m-hafnium oxide, Ti$_\text{Hf}$–Ba$_\text{Hf}$ center, charge -3, spin 1/2, about C1 symmetry, nucleus: O with 1 Ti at 1.83 Å, 1 Hf at 2.03 Å and 1 Ba at 2.40 Å, 1.83 Å from the atom with the most spin / HSE06 hybrid DFT / p contribution to the site's PAW-sphere spin magnetisation -0.019 electrons
sapphire (alumina), La$_\text{Al}$–C$_\text{Al}$ center, charge 0, spin 1/2, about C1 symmetry, nucleus: O with 1 C at 1.34 Å, 2 Al at 1.90 to 2.10 Å and 1 La at 2.19 Å, 1.34 Å from the atom with the most spin / HSE06 hybrid DFT / p contribution to the site's PAW-sphere spin magnetisation 0.046 electrons